| formula | space group | case | theory | remark | result |
|---|---|---|---|---|---|
| amorphous In-Ga oxide (In:Ga = 1:2) | - | In atom (bonded to 5 O at 2.05 to 2.20 Å), defect-free, quenched sample 2 | r2SCAN with semicore states | such values missed their lab check, which had only other elements; a learned potential made the glass | C_Q(¹¹⁵In) -264 MHz |
| isolated HfO2(111) slab of 2 cation planes built from the cubic P-43m phase | - | bare | r2SCAN on r2SCAN+rVV10 geometries | not checked against measurements | energy of the parent bulk crystal relative to the bulk monoclinic (P21/c) phase 176.4 meV per cation |
| gas-phase dissociation BMe(OtBu) → B(OtBu) + CH3 | - | - | PBE0-D3(BJ)//ωB97X-D3(BJ) | not checked against measurements | bond dissociation energy (BDE) at 0 K 2.56 eV |
| dissociative electron ionisation of an isolated WF3Cl molecule into WF2Cl⁺, atomic fluorine and 2 outgoing electrons | - | - | B2GP-PLYP-D3(BJ)//ωB97X-D3(BJ) | not checked against measurements; a ground state's spin is unsure | thermochemical onset at 0 K 13.51 eV |
| 4H-SiC | P63mc | Sc on Si's site next to interstitial C, 4H polytype, charge -2, Cs symmetry, local vibrational mode: the 2nd highest of 3, mainly a stretch of Si-C | PBEsol at r2SCAN's lattice | - | mode frequency (harmonic) 1013 cm⁻¹ |
| tetragonal P42/nmc ZrO2 with Mg substituting 3.12% of the cation sites and charge-compensating vacancies on 1.56% of the O sites | - | clamped to the polar phase's (111) plane at 0% biaxial strain, in its own lowest orientation, one quasi-random Zr31MgO63 cell | r2SCAN+rVV10 | this method missed its lab check | mean strain-clamped static permittivity, electronic plus ionic 46.3; static relative permittivity perpendicular to the film plane, strain held fixed, 4-fold axis inclined about 55° to the normal 45.5; lowest principal static dielectric constant at constant strain 19.1; intermediate principal value of the clamped static dielectric tensor 58.9; largest principal low-frequency dielectric constant, clamped (fixed strain) 60.9 |
| gas-phase dissociative ionization e⁻ + SiHMe2 → SiMe2 + H⁺ + 2 e⁻ | - | - | B2GP-PLYP-D3(BJ)//ωB97X-D3(BJ) | not checked against measurements | thermochemical onset at 0 K 16.39 eV |
| low-density a-InGaZnO4 (ρ = 5.24 g/cm³) | - | H atom (of a hydroxyl; nearest O at 0.968 and 2.41 Å; its O has Ga at 1.96 Å (which has 5 O), Zn at 1.98 Å (4 O)) at interstitial H (charge -1; as a hydroxyl; nearest metals Ga at 2.4 Å, Zn at 2.5 Å, Ga at 3.1 Å, Ga at 3.6 Å and Zn at 3.6 Å) | r²SCAN | such values missed their lab check, which had only other elements; a learned potential made the glass; it may ionize in a larger cell; metals trap two of the electrons, and in HSE06 such forms are almost never as stable as charge +1; includes a lasting rearrangement of the glass | ²H QCC (C_Q) 0.292 MHz; quadrupolar asymmetry parameter η_Q 0.06 |
| the reaction Mo(CO)3* → Mo(CO)2* + CO* on Mo(110) | - | - | optB88-vdW//rev-vdW-DF2 | this method puts whole depositions too far uphill | ΔE of reaction with adsorbates at infinite separation 0.32 eV |
| BiO2Y2 | I4/mmm, #139 | r2SCAN structure | PBEsol + Boltzmann transport with a constant mean free path | not checked against measurements | orbital MR (B ⊥ I, Bλ = 100 T nm, three-axis average) 0.48 %; orbital MR (B ⊥ I, Bλ = 1000 T nm, three-axis average) 21 %; relative resistivity change from orbital motion in a longitudinal magnetic field, averaged over three axes at Bℓ = 100 T nm 0.19 %; relative resistivity change from orbital motion in a longitudinal magnetic field, averaged over three axes at Bℓ = 1000 T nm 5.8 % |
| free pair of neutral sulfur and rhodium atoms | - | lowest electronic state found, the interaction energy over the bare nuclei's repulsion | scalar-relativistic r2SCAN | not checked against measurements | screening function φ(0.6 Å) 0.0435; screening function φ(0.7 Å) 0.0308; screening function φ(0.8 Å) 0.0216; screening function φ(0.9 Å) 0.0145; screening function φ(1 Å) 0.00956; screening function φ(1.1 Å) 0.00626 |
| cyclo[CH(SiH3)CHCHCHCH] adsorbed on Si/Ti-terminated C54-TiSi2(131) (axes a < b < c) | - | - | RPBE//rev-vdW-DF2 | the same calculation in rev-vdW-DF2 missed its lab check | ΔE_ads (negative for stable adsorption) -0.66 eV; ΔE_f (vs. SiH4(g), CH4(g), H2(g)) 6.01 eV |
| monoclinic O2Zr | - | nearest-neighbor V(O)–V(O) pair, charge -1, spin 1/2, on the O site with 4 Zr at a mean 2.21 Å and the O site with 4 Zr at a mean 2.21 Å, about Ci symmetry, nucleus: Zr with 5 O at 2.06 to 2.26 Å, with the most spin, mean of 2 alike | HSE | hardly checked against measurements for such a metal; much of the isotropic part may be the PAW potential's error; the isotropic part is numerically unsure by about 3 MHz; the orbital term is left out, and may be large; the isotropic part lacks core polarization | ⁹¹Zr isotropic hyperfine coupling constant 3.29 MHz |
| subsurface interstitial O under the Rh(111) surface | - | the most weakly bound atom of an adsorbed layer of 5.3 O atoms/nm² (3 per cell), with the others left on the surface, most stable site up to 2.15 Å deep | rev-vdW-DF2 | - | max. host atom displacement (combined effect of all O in the cell) 0.48 Å; lattice distortion energy of the host per cell, induced by all O atoms together 1.70 eV |
| the reaction CH3CHCH2* → CH3CHCH* + H* on N/Ti-terminated TiN(100) | - | - | r2SCAN+rVV10//rev-vdW-DF2 | the same calculation in rev-vdW-DF2 missed its lab check | activation energy from the adsorbed reactant 1.49 eV; energy of the activated complex relative to the reactant in the gas phase 0.84 eV |
| amorphous mixed oxide of indium, gallium and zinc in the atomic proportions 2:1:2 | - | In atom (bonded to 5 O and 1 H; to 5 O without the defect; 1.88 Å from the defect) at interstitial H (charge -1; as H on metal; nearest metals Zn at 1.8 Å, In at 1.9 Å, Zn at 2.4 Å, In at 3.3 Å and Zn at 3.4 Å) | LAK on r2SCAN geometries | such values missed their lab check, which had only other elements; a learned potential made the glass; usually not the lowest form at this charge | C_Q(¹¹⁵In) 225 MHz |
| peroxide O-O dimer (self-trapped holes, defect charge +2) in amorphous In-Ga-O (3:1 In:Ga) | - | on atoms within a few Å of an O site at the top of the valence band, originally bonded to In at 2.02 Å, In at 2.05 Å, In at 2.10 Å | HISS | a learned potential made the glass; not checked against measurements, and a related check on crystals missed; one site in one model | transition level (0/+2) below E_c 1.84 eV; transition level (0/+2) above E_v 1.45 eV |
| gaseous ZnEt(NHMe) | - | name: ethyl(methylamido)zinc | CCSD(T)//ωB97X-D3(BJ) | not checked against measurements; the ion is at best metastable | adiabatic electron affinity EA_ad -0.39 eV; vertical photodetachment energy of the anion 0.42 eV |
| free pair of neutral hafnium and iridium atoms | - | lowest electronic state found, positive if the Ir end is positive | scalar-relativistic r2SCAN | - | μ(R = 1 Å) -3.53 D; μ(R = 1.1 Å) -3.58 D; μ(R = 1.2 Å) -3.47 D; μ(R = 1.3 Å) -1.41 D; μ(R = 1.4 Å) -1.39 D; μ(R = 1.5 Å) -1.36 D |
| S-adsorbed freestanding monolayer MoS2 | - | coverage 0.72 per nm² | HSE06-D3//r2SCAN+rVV10 | not checked against measurements | binding energy to the surface (negative if bound) -2.08 eV |
| the gas-phase reaction InCl2(NHEt) → InCl2(NH2) + C2H4 | - | - | transition-state theory on CCSD(T)//ωB97M-V | not checked against measurements | log10 k_uni (s⁻¹) in the high-pressure limit at 200 °C -16.6; log10 k_uni (s⁻¹) in the high-pressure limit at 300 °C -11.4; log10 k_uni (s⁻¹) in the high-pressure limit at 400 °C -7.7 |
| hydroxylated α-cristobalite SiO2(101) (single silanols, 4.9 OH/nm²) | - | C atom (in a molecule with no bond to the surface; bonded to 2 H and 2 C; one of 2 alike) of intact adsorbed BuSH, coverage 0.61 per nm² | PBEsol ΔSCF on r2SCAN+rVV10 geometries | its lab check passed, but had no case like this | binding energy E_b of the carbon 1s level with respect to the vacuum level of the surface without adsorbates (calibrated to one measured line) 290.25 eV |
| yttrium and gadolinium co-doped monoclinic HfO2 (P21/c) on 3.12% and 3.12% of cation sites respectively, with 1.56% of O sites vacant for charge compensation | - | stress-free, one quasi-random Hf30YGdO63 cell | r2SCAN+rVV10 | not checked against measurements | one third of the trace of the optical dielectric tensor 4.53 |
| S incorporated on an interfacial Al lattice site in a commensurate NiAl(110)/Ru(0001) heterostructure | - | one solute atom per 0.93 nm², matched at 8:15 surface cells, rotated by 30°, Ru strained by -0.2% and -2.2% | r²SCAN | this method missed its lab check; an idealized interface, with no sites tried inside the Ru; the conductor would break within itself first | effect of solute on work of separation, per solute atom, Rice-Wang (positive = cohesion-enhancing, negative = embrittling), NiAl-side fracture surface carrying the solute -1.13 eV; shift in the work of separation per unit interface area due to segregation, for cleavage leaving the solute on NiAl -0.20 J m-2 |
| the reaction H2O* → OH* + H* on Co/Si-terminated CoSi2(110) | - | - | rev-vdW-DF2 | - | O-H bond length in the transition state (breaking bond) 1.26 Å; magnitude of the TS imaginary frequency with the slab atoms held fixed 1239 cm⁻¹; total net Bader charge of the adsorbed species in the TS geometry -0.41 e; zero-point energy correction to the forward activation energy -0.17 eV |
| diamond cubic Si | Fd-3m, #227 | nearest-neighbor H(i)–C(i) pair, charge +1, Cs symmetry, local vibrational mode: the 6th highest of 7 | r²SCAN | - | change in harmonic wavenumber when the defect's carbon-12 atom is replaced by carbon-13 -1.9 cm⁻¹; ²⁸Si→³⁰Si isotope shift of the harmonic frequency for one Si atom 1.80 Å from the defect's C -6.3 cm⁻¹ |
| amorphous In-Ga oxide (In:Ga = 1:5) | - | H atom (neighbours Ga at 1.55 Å (which has 4 O); nearest O at 2.44 and 2.47 Å) at an O vacancy holding two H (charge +2; as one H on metal and a hydroxyl; the missing O was bonded to 3 Ga; nearest metals Ga at 2.0 Å, Ga at 2.2 Å, Ga at 2.6 Å, Ga at 3.2 Å and Ga at 3.4 Å) | HSE06 on r2SCAN geometries | such values missed their lab check, which had only other elements; a learned potential made the glass | ²H QCC (C_Q) 0.082 MHz; quadrupolar asymmetry parameter η_Q 0.11 |
| anatase TiO2 with 2 Y for Ti and 2 F for O in 8 formula units | - | lowest arrangement found, stress-free | HSE06 on r2SCAN+rVV10 geometries | the same calculation in r2SCAN+rVV10 missed its lab check; the rutile cell is partly reconstructed; the anatase cell is partly reconstructed; these methods wrongly put other TiO2 phases below rutile | ΔE vs. rutile -155.0 meV per formula unit |
| Si–N bond rupture in the Si(OSiH3)2(OH)-NHSiH3 cluster model of silicon oxynitride on reaction with H2O in aqueous medium | - | 3 further explicit waters, in pure water, associative path | B3LYP-D4/C-PCM | this method missed its lab check; ωB97M-V's Si-N barriers are far below those from measured etch rates | ΔG at 25 °C from the lower to the upper of the two points defining the ωB97M-V barrier 89.4 kJ/mol |
| rutile O2Ti | - | point defect Mn(i) | r2SCAN with HSE06 band edges | a lower state may be missing | zero-phonon transition energy for hole capture by the q = +3 defect 2.32 eV; lattice reorganization energy λ (h⁺ capture, initial q = +3) 1.21 eV; average phonon energy for hole capture in charge state +3 67 meV; lower limit of the Huang-Rhys parameter for hole capture at q = +3 18.2; classical barrier height E_b for nonradiative h⁺ capture at q = +3 0.26 eV; full width at half maximum of the emission band at 300 K for hole capture at charge +3 0.72 eV |
| bare Co(0001) slab | - | reaction Ru(tmm)(CO)3 → C7H5O3Ru* + H* (by C-H scission; Ru(tmm)(CO)3 = tricarbonyl(trimethylenemethane)ruthenium) at a full inhibitor layer of acetylacetone (enol) (bound by Hacac → C5H7O2* + ½ H2; 2.7 per nm²), less one molecule per cell,, 1.47 nm² cell | r2SCAN+rVV10 | an unconfirmed saddle; the inhibitors move aside, over an unknown barrier | net Bader charge of the reacting Co atom at the TS 0.07 e; net Bader charge of the reacting C atom at the TS -0.42 e; net Bader charge of the reacting H atom at the TS -0.10 e |
| cubic Dy2O3 | - | point defect W(Dy), on the 8a site with 6 O neighbours at a mean 2.28 Å | G0W0@r2SCAN + r2SCAN relaxation energies | spin-orbit coupling matters here, and is left out; less sure for a partly filled d or f shell; the host's gap may be too narrow; not converged with the cell's size; not checked against measurements | triple donor level (+2/+3) above E_v 2.84 eV |